SevenNet-0 (machine-learned potential) run on ordered AlSb0.6As0.4 (space group Cm), +2.25% equibiaxial strain in (001) finished: volume = 27.8 Å³ per atom
r2SCAN+SOC run on SrIrZn2 (space group R3m) finished: volume = 22.1 Å³ per atom
PBEsol on HSE06 bands + SOC run on Al2 Ga1 N3 (space group P3m1), uniaxial strain ε = -2% along [0001] finished: electron mobility at 300 K (mean over directions) = 510.6 cm²/(V s), electron mobility at 300 K (along the stress) = 473.5 cm²/(V s), electron mobility at 300 K (across the stress, on average) = 529.2 cm²/(V s), hole mobility at 300 K (mean over directions) = 32.85 cm²/(V s), hole mobility at 300 K (along the stress) = 4.495 cm²/(V s), hole mobility at 300 K (across the stress, on average) = 47.03 cm²/(V s)
PBEsol+U+SOC run on Ce1 Ga6 Pd1 (space group P4/mmm) finished: largest spin moment on one atom = 0.242 μB, largest orbital moment on one atom, in size = 0.261 μB